Calculated properties

Cu(CH3C(O)CHC(CH2)O)* -> Cu* + CH3C(O)CHC(CH2)O* on θ-CuAl2(101), Al/Cu terminated | r2SCAN+rVV10//rev-vdW-DF2 (remark: the same calculation in rev-vdW-DF2 missed its lab check; no saddle, as the path falls straight to the products; the top lies below the separated reactants or products) | barrier along the proposed path, relative to the adsorbed reactant: -0.02 eV
freestanding anatase-phase (I41/amd) TiO2 nanosheet with (101) faces and 6 cation layers, 2×1 in-plane supercell, bare slab, 1 Ba replacing Ti plus 1 O vacancy in a 39 Å² cell, dopants in the film's middle layers | r2SCAN+rVV10 (remark: not checked against measurements) | ⟨ECoN⟩ of Ba: 8.5 | mean distance from Ba to its bonded neighbours: 2.773 Å | mean Ba Bader charge: 1.63 e | minimum distance between Ba and the oxygen vacancy: 0.49 Å | avg. bond-vector change (far from dopants): 0.02 Å
Pd2Si (dipalladium silicide) in P-62m, no. 189, Re substitutional on Si, energetically preferred site among the inequivalent ones | DFT-r2SCAN (remark: not checked against measurements) | dissolution energy of Re with elemental bulk Re and Si as reference states: 4.30 eV
pristine NiSi(010) in the Pnma setting with b as the smallest lattice parameter, C atom (bonded to H, O and 2 C; one of 4 alike) of intact adsorbed Ti(OiPr)4, surface coverage 0.44 nm⁻² | RPBE ΔSCF on r2SCAN+rVV10 geometries (remark: not checked against measurements; the thin slab distorts; the surface is metastable, as it has a lower form; partly dissociated, with a bond stretched by over 18%) | core-level C 1s binding-energy shift (relative to C bonded to H, O and 2 C in gaseous Ti(OiPr)4, after adding the adsorbate-free surface's work function): -0.47 eV
monoclinic hafnium dioxide in P21/c, no. 14, Nb substitutional on Hf, charge 0, spin 1/2, about C1 symmetry, nucleus: Hf with 7 O at 2.04 to 2.24 Å, 3.41 Å from the atom with the most spin | r2SCAN on HSE06 geometries (remark: hardly checked against measurements for such a metal; the isotropic part lacks core polarization) | isotropic hyperfine coupling constant of ¹⁷⁷Hf: 21.1 MHz | axial part (A∥ − A_iso)/2 of the ¹⁷⁷Hf hyperfine tensor: 0.37 MHz
amorphous In-Zn oxide (In:Zn = 1:5), O atom (bonded to 4 Zn at 1.86 to 1.97 Å), defect-free, quenched sample 6 | DFT-r2SCAN (remark: such values missed their lab check; a learned potential made the glass) | ¹⁷O quadrupole coupling C_Q (eQV_zz/h): -1.98 MHz | EFG asymmetry parameter η: 0.49
aqueous cleavage of the Si-Ge bond of Si(OH)2-Ge on an edge of a ten-atom cage cut from silicon and capped with H, as on a (100) face, with Si elsewhere (a cluster model of SiGe) by F⁻, 3 extra explicit H2O, [etchant] = 1 M, associative pathway | LC-ωPBE-D3(BJ)/SMD//B3LYP-D4 (remark: this method missed its lab check; the change with temperature is unreliable; ωB97M-V's barriers for Ge and SiGe are far above those from measured etch rates) | log10 of the reaction rate per bond in 1/s from the Eyring equation at 80 °C with 1 M etchant: 3.9
the reaction SiH3Cl* → SiH2Cl* + H* on Si-terminated NiSi2(111) precovered with 15.6 Si per nm², 1.15 nm² cell | harmonic transition-state theory on RPBE//rev-vdW-DF2 | log10 of the reactive sticking coefficient at 300 °C: -12.3
interstitial hydrogen near the interface between amorphous Al2O3 and monolayer MoS2, z = 2.4 Å into a-Al2O3 (z = 0 at interface 1), nearest bonded atoms 1 O at q = +1 and 1 H at q = -1 | HSE06+D3(BJ) (remark: one site in one model; a metastable level; the defect moves or rebonds away from this site; this method missed its lab check; includes rebonding) | configuration coordinate displacement ΔQ for the 0/-1 transition: 4.1 amu^½ Å
Ti2AlN in P63/mmc, no. 194, vacancy-mediated migration of Mn, replacing aluminum, with an aluminum-site vacancy as its partner | optB86b-vdW on r2SCAN geometries | magnetic moment of Mn in the lowest-energy state: 3.04 Bohr magnetons
bare rutile SnO2(110), etch step *SnF + HF(g) → *SnF-F + H (on 1 O) (HF splitting its H-F bond; once the site has reacted with 1 HF), 1.29 nm² cell | r2SCAN+rVV10 (remark: sensitive to the slab's thickness) | vacuum-aligned HOMO level of the starting slab: -7.88 eV | vacuum-referenced lowest unoccupied eigenvalue of the slab prior to the step: -6.44 eV | change in surface-normal dipole per cell at the TS vs. the pre-reaction surface (outward positive): -0.08 e Å
hydroxylated α-Al2O3(0001), with 15.3 bridging OH per nm², Mg atom (bonded to 3 C, and to 3 O of the surface) of intact adsorbed MgCp2, coverage 0.73 per nm² | HSE06 ΔSCF on r2SCAN+rVV10 geometries (remark: not checked against measurements; partly dissociated, with a bond stretched by over 18%) | Mg 2p3/2 BE shift referenced to Mg bonded to 10 C in the free bis(cyclopentadienyl)magnesium molecule: -2.77 eV
nitrogen substituted for oxygen near the interface of amorphous Al2O3 with the (001) face of bixbyite In2O3, depth into In2O3 (bixbyite) from interface 1: 7.2 Å | TASK (remark: one site in one model; the defect moves or rebonds away from this site; an unsure charge correction; the same calculation in HSE06 missed its lab check) | thermodynamic charge transition level ε(+4/+2) above the valence-band maximum of bixbyite In2O3: 0.44 eV
an N vacancy with added F near the interface of SiO2 on the polar faces of GaN, 3.9 Å into the GaN from interface 1, the Ga face, (0001), of GaN against SiO2 | DFT-HSE06 (remark: one site in one model; not checked against measurements) | E_B for F relative to F_i 4.9 Å into GaN (E_F at GaN VBM, E_B > 0 bound): 6.95 eV | F binding energy, interstitial reference 4.9 Å into the GaN (positive = bound), E_F at the GaN midgap: 4.78 eV | E_bind(F) w.r.t. F_i 4.9 Å into GaN, positive if bound, E_F at CBM(GaN): 2.36 eV
H-terminated Si(001)-(2×1) except at the reaction site, reaction P(SiH3)3(g) → P(SiH3)2* + SiH3* (dissociative adsorption) at neighbouring atoms of two dimers in one row (bare Si and bare Si), periodic surface cell, 2.36 nm² | rev-vdW-DF2//r2SCAN+rVV10 (remark: not checked against measurements) | E_ads of the unreacted molecule (negative = bound): -1.58 eV | E(product) − E(separated reactants): -2.83 eV
MgCl2 (top)/PtS2 (bottom) bilayer with antiparallel alignment and AbC AcB stacking, stacking listed bottom to top, anions in uppercase, layers strained to a common in-plane lattice constant | HSE06 on r2SCAN+rVV10 geometries (remark: not checked against measurements) | calculated electronic band gap: 2.61 eV
NiF2 (bulk) in P42/mnm, etch reaction NiF2(s) + HBr(g) → NiFBr(g) + HF(g) | HSE06-D3(BJ)//r2SCAN+rVV10 (remark: only r2SCAN+rVV10 has a lab check's verdict) | energy change of the overall reaction per etched atom: 2.51 eV
monoclinic ZrO2 in P21/c, Ga on Zr's site next to Ge on Zr's site, charge -1, atom: Ga with 5 O at 1.92 to 2.07 Å, part of the defect | DFT-r2SCAN | ground-state Bader charge of Ga: 1.96 e
Al(iPr-amd)(C2H5)* on Ni2Al3(10-11), Al termination, iPr-amd: N,N'-diisopropylacetamidinate | RPBE//rev-vdW-DF2 (remark: the same calculation in rev-vdW-DF2 missed its lab check) | formation energy referenced to solid Al and gas-phase CH4, NH3 and H2: 9.05 eV
Ni segregated to the Σ11 (332)[1-10] symmetric tilt GB in face-centred cubic Cu, 0.83 at/nm² of solute | RPBE (remark: the same calculation in r2SCAN missed its lab check; the solute's site lies off the boundary plane) | energy change on moving the solute from its most stable bulk Cu site to the most stable segregation site (negative if bound): 0.00 eV
SiO2/Si0.75Ge0.25(110) strained to Si, Si dangling bond (backed by two Si and one Ge) with added F (charge 0; 0.3 Å into the Si0.75Ge0.25 from the interface; nearest its centre are F at 0.8 Å, Si at 0.8 Å and Si at 2.6 Å) in a stack | PBEsol on HSE06 geometries (remark: atoms' shifts narrowly missed their lab check; one small model of the interface) | change in initial-state Si 2p binding energy caused by the defect at one atom 3.9 Å from its centre: -0.02 eV | change in initial-state Si 2p binding energy caused by the defect at one atom 4.4 Å from its centre: 0.03 eV
gaseous RuH2(PF3)2, name: dihydridobis(trifluorophosphine)ruthenium | binary-encounter-Bethe (BEB) theory on G0W0 levels//ωB97X-D3(BJ) (remark: not checked against measurements) | electron-impact TICS at 10 eV: 0.211 Å² | electron-impact TICS at 12 eV: 0.847 Å² | electron-impact TICS at 15 eV: 2.34 Å² | electron-impact TICS at 20 eV: 5.40 Å² | electron-impact TICS at 30 eV: 11.1 Å² | electron-impact TICS at 50 eV: 16.5 Å²
Sc substituting for one Co atom at a depth of 0.2 Å in Al/Co-terminated CoAl(110), Sc moves off-site on relaxation | rev-vdW-DF2 (remark: this method missed its lab check on pure metals) | substitution energy ΔE_sub (Sc source: solid Sc, Co sink: bulk ferromagnetic Co): -0.17 eV | segregation energy relative to the equivalent site 4.1 Å below the surface (negative if this site is favored): -2.26 eV
α-cristobalite SiO2(101) with 4.9 single silanols per nm², reaction O-H* + AlMe2Cl → O-AlMe2* + HCl (first ligand exchange), 1.63 nm² cell | HSE06-D3(BJ)//r2SCAN+rVV10 (remark: not checked against measurements) | binding energy of the reactant to the surface (negative if bound): -1.47 eV | final-state energy with the by-product desorbed, referenced to the isolated reactants: -0.74 eV | reaction energy ΔE from non-interacting reactants to adsorbed products, desorption not included: -1.19 eV | ΔE_des (gaseous product): 0.45 eV
2H-WSe2 in P63/mmc, O on Se's site next to a vacancy of W, 2H polytype, at the measured lattice, charge -2, C1 but nearly Cs symmetry | DFT-r2SCAN (remark: the ground state's spin is unsure) | average O–W bond length (2 bonds of the defect O, 72-site supercell, single k-point): 1.953 Å | total magnetic moment (spin contribution): 0 Bohr magnetons
the aqueous cleavage of the Si-O bond of Si(OSiH3)F2-OSiH3 (a cluster model of SiO2) by HF2⁻, 6 further explicit waters, etchant at 1 mol/L, associative path | LC-ωPBE-D3(BJ)/SMD//B3LYP-D4 (remark: this method missed its lab check; the change with temperature is unreliable) | log10 of the reaction rate per bond in 1/s from the Eyring equation at 80 °C with 1 M etchant: 5.7
ordered In0.5Al0.5P in P-4m2, no. 115, Na substitutional on In, Δμ_i = 0 for all elements, relative to the elemental phases | DFT-HSE06 (remark: not checked against measurements) | E_form (E_F at midgap): 1.93 eV | stable charge state q at midgap E_F: -2 e | defect formation energy of the 0 charge state for E_F at the valence band edge: 2.85 eV | defect formation energy of the -1 charge state for E_F at the valence band edge: 3.34 eV | defect formation energy of the -2 charge state for E_F at the valence band edge: 4.20 eV
Ti(CH3)Cl3 on Si-precovered (8.8 nm⁻²), Si-terminated C54-TiSi2(111), cell cross-section 1.36 nm^2 | rev-vdW-DF2 | shortest adsorbate-to-substrate Ti–Si bond distance: 2.74 Å | d(Ti–C) in the adsorbate: 2.06 Å | maximum C-H bond length within the adsorbate: 1.11 Å | maximum Ti-Cl bond length within the adsorbate: 2.30 Å
interstitial H near the interface of SiO2 on the polar faces of 4H-SiC, 2.4 Å into the 4H-SiC from interface 2, the C face, (000-1), of 4H-SiC against SiO2, bonded to 1 C + 1 Si at charge +1, bonded to 1 C at charge -1, Fermi level at the VBM of 4H-SiC, against H2 molecules | HISS (remark: one site in one model; involves a charge that breaks a bond of the interface's own; not checked against measurements) | E_form(q = 0): 0.38 eV | E_form(q = -1): 2.88 eV
pristine Al(111) surface, reaction AlCl3 → AlCl2* + Cl* (dissociative adsorption), periodic surface cell, 1.10 nm² | rev-vdW-DF2//r2SCAN+rVV10 (remark: r2SCAN+rVV10 missed its lab check on barriers) | ΔE‡ (from the adsorbed state): 0.38 eV | E_TS relative to separated reactants: -0.87 eV | backward reaction barrier: 0.04 eV
Os (osmium) in P63/mmc, no. 194, vacancy-mediated migration of Mn, replacing osmium, with an osmium-site vacancy as its partner | optB86b-vdW on r2SCAN geometries | local magnetic moment on Mn in the transition state: 1.23 Bohr magnetons
amorphous form of In2O3, In atom (with a share of the trapped electrons; neighbours O at 2.04, 2.07, 2.09 and 2.12 Å; nearest metal In at 3.14 Å; 5.09 Å from the defect) at interstitial H (charge -1; as a hydroxyl; nearest metals In at 2.5 Å, In at 2.7 Å, In at 2.9 Å, In at 2.9 Å and In at 3.1 Å) | r2SCAN ΔSCF (remark: not checked against measurements; a learned potential made the glass; the structure isn't a minimum in HSE06; it may ionize in a larger cell; metals trap two of the electrons, and in HSE06 such forms are almost never as stable as charge +1; without the cell's charged background, about 0.2 eV higher per unit of positive charge) | In 3d binding energy relative to the average for indium in the defect-free film: -0.48 eV